Computed values

compound & case & functional & remark & result \\
\hline
amorphous In-Ga-Zn oxide (In:Ga:Zn = 3:1:2) & O atom (bonded to 2 In and 1 Zn; 3.47 Å from the defect) at an O vacancy holding one H (charge +1; as H on metal; the missing O was bonded to 1 In and 3 Zn; nearest metals Zn at 2.0 Å, In at 2.1 Å, Zn at 2.4 Å, Zn at 2.5 Å and Zn at 3.4 Å) & DFT (r2SCAN) & such values missed their lab check; a learned potential made the glass & C_Q(¹⁷O) 5.62 MHz; electric-field-gradient (EFG) asymmetry η 0.24 \\
amorphous Ga-Zn-O with Ga:Zn = 1:2 & O atom (bonded to 1 Ga and 3 Zn; 2.63 Å from the defect) at an O vacancy holding two H (charge +2; as one H on metal and a hydroxyl; the missing O was bonded to 1 Ga and 3 Zn; nearest metals Ga at 1.9 Å, Zn at 1.9 Å, Zn at 2.1 Å, Zn at 2.8 Å and Zn at 3.3 Å) & LAK on r2SCAN geometries & such values missed their lab check; a learned potential made the glass & C_Q(¹⁷O) -2.06 MHz \\
InGaZnO$_4$ (amorphous, quench rate = 3 K/ps) & O atom (bonded to 1 In, 1 Ga and 1 Zn at 1.82 to 2.06 Å), defect-free, quenched sample 2 & r2SCAN with semicore states & such values missed their lab check; a learned potential made the glass & C_Q(¹⁷O) 3.69 MHz \\
amorphous phase of In-Ga-Zn-O with 1:3:6 cation stoichiometry & O atom (of a hydroxyl; neighbours Ga at 1.90 Å (which has 4 O), Zn at 2.08 Å (4 O), Zn at 2.18 Å (4 O); H at 1.005 Å; 1.01 Å from the defect) at interstitial H (charge -1; as a hydroxyl; nearest metals Ga at 2.3 Å, Zn at 2.4 Å, Zn at 2.7 Å, Zn at 2.8 Å and In at 3.0 Å) & DFT (r2SCAN) & such values missed their lab check; a learned potential made the glass; metals trap two of the electrons, and in HSE06 such forms are almost never as stable as charge +1 & C_Q(¹⁷O) -3.92 MHz; electric-field-gradient (EFG) asymmetry η 0.74 \\
amorphous phase of In-Ga-Zn-O with 5:1:6 cation stoichiometry & O atom (bonded to 1 In and 2 Zn; 3.73 Å from the defect) at interstitial H (charge -1; as a hydroxyl; nearest metals Zn at 2.4 Å, Zn at 2.5 Å, In at 2.5 Å, Zn at 2.5 Å and In at 2.9 Å) & LAK on r2SCAN geometries & such values missed their lab check; a learned potential made the glass; metals trap two of the electrons, and in HSE06 such forms are almost never as stable as charge +1; includes a lasting rearrangement of the glass & C_Q(¹⁷O) 3.93 MHz \\
amorphous In-Zn oxide (In:Zn = 1:1) & O atom (bonded to 3 In and 1 Zn at 2.04 to 2.23 Å), defect-free, quenched sample 3 & r2SCAN with semicore states & such values missed their lab check; a learned potential made the glass & C_Q(¹⁷O) 2.29 MHz \\
amorphous Ga$_2$O$_3$ & O atom (bonded to 3 Ga at 1.88 to 1.90 Å) (the 2nd highest in coupling of 3 such), defect-free, quenched sample 1 & HSE06 on r2SCAN geometries & such values missed their lab check; a learned potential made the glass & C_Q(¹⁷O) 6.16 MHz \\
amorphous Ga-Zn-O with Ga:Zn = 1:1 & O atom (bonded to 1 Ga and 2 Zn at 1.81 to 1.95 Å), defect-free, quenched sample 1 & HSE06 on r2SCAN geometries & such values missed their lab check; a learned potential made the glass; the sign means little, as η is near 1 & C_Q(¹⁷O) 4.76 MHz \\
amorphous phase of In-Ga-Zn-O with 4:1:1 cation stoichiometry & O atom (bonded to 3 In and 1 Zn; 2.59 Å from the defect) at an O vacancy holding one H (charge -1; as H on metal; the missing O was bonded to 3 In and 1 Ga; nearest metals In at 2.2 Å, In at 2.2 Å, Ga at 2.6 Å, In at 2.9 Å and In at 3.0 Å) & HSE06 on r2SCAN geometries & such values missed their lab check; a learned potential made the glass; metals trap two of the electrons, and in HSE06 such forms are almost never as stable as charge +1; includes a lasting rearrangement of the glass & C_Q(¹⁷O) 3.47 MHz \\
amorphous phase of In-Ga-Zn-O with 2:2:1 cation stoichiometry & O atom (bonded to 2 In and 1 Zn at 2.02 to 2.11 Å), defect-free, quenched sample 4 & r2SCAN with semicore states & such values missed their lab check; a learned potential made the glass & C_Q(¹⁷O) 5.19 MHz \\
amorphous In-Ga-O with In:Ga = 1:1 & O atom (bonded to 1 In and 2 Ga; 3.16 Å from the defect) at interstitial H (charge -1; as a hydroxyl; nearest metals In at 2.6 Å, In at 2.7 Å, Ga at 2.8 Å, In at 2.8 Å and In at 3.0 Å) & DFT (r2SCAN) & such values missed their lab check; a learned potential made the glass; the structure isn't a minimum in HSE06; metals trap two of the electrons, and in HSE06 such forms are almost never as stable as charge +1; includes a lasting rearrangement of the glass & C_Q(¹⁷O) 4.69 MHz; electric-field-gradient (EFG) asymmetry η 0.55 \\
amorphous phase of In-Ga-Zn-O with 1:1:4 cation stoichiometry & O atom (bonded to 4 Zn; 3.36 Å from the defect) at an O vacancy holding two H (charge 0; as two H on metals; the missing O was bonded to 4 Zn; nearest metals Zn at 1.9 Å, Zn at 2.0 Å, Zn at 2.1 Å, Zn at 2.1 Å and Zn at 3.7 Å) & LAK on r2SCAN geometries & such values missed their lab check; a learned potential made the glass; includes a lasting rearrangement of the glass & C_Q(¹⁷O) 2.98 MHz \\
amorphous phase of In-Ga-Zn-O with 10:1:1 cation stoichiometry & O atom (bonded to 4 In at 2.14 to 2.28 Å), defect-free, quenched sample 3 & DFT (r2SCAN) & such values missed their lab check; a learned potential made the glass & C_Q(¹⁷O) 1.32 MHz; electric-field-gradient (EFG) asymmetry η 0.42 \\
amorphous In-Ga-O with In:Ga = 1:5 & O atom (bonded to 3 Ga; 3.50 Å from the defect) at interstitial H (charge +1; as a hydroxyl; nearest metals Ga at 2.3 Å, Ga at 2.6 Å, Ga at 2.6 Å, Ga at 2.7 Å and Ga at 2.9 Å) & DFT (r2SCAN) & such values missed their lab check; a learned potential made the glass & C_Q(¹⁷O) 6.58 MHz; electric-field-gradient (EFG) asymmetry η 0.12 \\
amorphous phase of In-Ga-Zn-O with 1:2:1 cation stoichiometry & O atom (bonded to 1 In and 2 Ga; 2.95 Å from the defect) at an O vacancy holding one H (charge -1; as H on metal; the missing O was bonded to 3 In and 1 Ga; nearest metals Ga at 2.3 Å, In at 2.3 Å, In at 2.4 Å, In at 2.5 Å and Zn at 3.1 Å) & HSE06 on r2SCAN geometries & such values missed their lab check; a learned potential made the glass; it may ionize in a larger cell; metals trap two of the electrons, and in HSE06 such forms are almost never as stable as charge +1; includes a lasting rearrangement of the glass & C_Q(¹⁷O) 5.28 MHz \\
amorphous In-Ga-Zn oxide (In:Ga:Zn = 2:1:2) & O atom (bonded to 3 In and 1 Zn; 3.97 Å from the defect) at interstitial H (charge +1; as a hydroxyl; nearest metals Zn at 2.4 Å, Zn at 2.5 Å, In at 2.8 Å, Ga at 3.0 Å and In at 3.1 Å) & DFT (r2SCAN) & such values missed their lab check; a learned potential made the glass & C_Q(¹⁷O) -1.49 MHz; electric-field-gradient (EFG) asymmetry η 0.55 \\
amorphous In-Ga-O with In:Ga = 3:1 & O atom (bonded to 2 In and 1 Ga at 1.88 to 2.12 Å), defect-free, quenched sample 3 & r2SCAN with semicore states & such values missed their lab check; a learned potential made the glass & C_Q(¹⁷O) -3.93 MHz \\
amorphous Ga-Zn-O with Ga:Zn = 2:1 & O atom (bonded to 3 Ga; 2.94 Å from the defect) at an O vacancy (charge 0; the missing O was bonded to 3 Ga; nearest metals Ga at 1.4 Å, Ga at 1.6 Å, Ga at 2.3 Å, Ga at 3.4 Å and Zn at 3.4 Å) & DFT (r2SCAN) & such values missed their lab check; a learned potential made the glass & C_Q(¹⁷O) 6.31 MHz; electric-field-gradient (EFG) asymmetry η 0.32 \\
amorphous phase of In-Ga-Zn-O with 1:1:2 cation stoichiometry & O atom (bonded to 2 In and 2 Zn; 2.90 Å from the defect) at an O vacancy (charge 0; the missing O was bonded to 1 In, 1 Ga and 2 Zn; nearest metals Ga at 1.7 Å, Zn at 1.7 Å, In at 1.8 Å, Zn at 2.3 Å and In at 3.4 Å) & HSE06 on r2SCAN geometries & such values missed their lab check; a learned potential made the glass & C_Q(¹⁷O) -2.58 MHz \\
amorphous Ga-Zn-O with Ga:Zn = 1:5 & O atom (bonded to 1 Ga and 2 Zn; 3.62 Å from the defect) at an O vacancy holding two H (charge +2; as one H on metal and a hydroxyl; the missing O was bonded to 2 Ga and 1 Zn; nearest metals Ga at 1.4 Å, Zn at 1.9 Å, Ga at 2.3 Å, Zn at 3.6 Å and Zn at 3.6 Å) & HSE06 on r2SCAN geometries & such values missed their lab check; a learned potential made the glass; includes a lasting rearrangement of the glass & C_Q(¹⁷O) 4.73 MHz \\
amorphous In-Ga-Zn oxide (In:Ga:Zn = 5:1:3) & O atom (bonded to 3 In and 1 Zn; 2.98 Å from the defect) at an O vacancy holding one H (charge +1; as H on metal; the missing O was bonded to 2 In, 1 Ga and 1 Zn; nearest metals In at 2.0 Å, In at 2.2 Å, Zn at 2.5 Å, Ga at 2.8 Å and Zn at 3.6 Å) & LAK on r2SCAN geometries & such values missed their lab check; a learned potential made the glass; the structure isn't a minimum in HSE06; the sign means little, as η is near 1 & C_Q(¹⁷O) 1.27 MHz \\
amorphous phase of In-Ga-Zn-O with 2:1:1 cation stoichiometry & O atom (bonded to 2 In, 1 Ga and 1 Zn; 3.50 Å from the defect) at an O vacancy holding two H (charge +2; as one H on metal and a hydroxyl; the missing O was bonded to 1 In, 1 Ga and 1 Zn; nearest metals Ga at 1.8 Å, Zn at 2.1 Å, In at 2.1 Å, Ga at 3.0 Å and Zn at 3.6 Å) & HSE06 on r2SCAN geometries & such values missed their lab check; a learned potential made the glass; includes a lasting rearrangement of the glass & C_Q(¹⁷O) 2.60 MHz \\
amorphous In$_2$O$_3$ & O atom (bonded to 4 In; 3.02 Å from the defect) at interstitial H (charge -1; as H on metal; nearest metals In at 1.9 Å, In at 2.0 Å, In at 2.8 Å, In at 2.8 Å and In at 3.3 Å) & DFT (r2SCAN) & such values missed their lab check; a learned potential made the glass; usually not the lowest form at this charge & C_Q(¹⁷O) 2.26 MHz; electric-field-gradient (EFG) asymmetry η 0.12 \\
amorphous phase of In-Ga-Zn-O with 1:3:2 cation stoichiometry & O atom (bonded to 3 Ga; 2.75 Å from the defect) at an O vacancy holding two H (charge +2; as one H on metal and a hydroxyl; the missing O was bonded to 1 Ga and 3 Zn; nearest metals Ga at 1.7 Å, Zn at 2.1 Å, Zn at 2.2 Å, Zn at 2.7 Å and Ga at 3.0 Å) & HSE06 on r2SCAN geometries & such values missed their lab check; a learned potential made the glass; includes a lasting rearrangement of the glass & C_Q(¹⁷O) 5.27 MHz \\
amorphous In-Zn oxide (In:Zn = 5:1) & O atom (bonded to 4 In at 2.08 to 2.27 Å), defect-free, quenched sample 2 & DFT (r2SCAN) & such values missed their lab check; a learned potential made the glass & C_Q(¹⁷O) 2.41 MHz; electric-field-gradient (EFG) asymmetry η 0.24 \\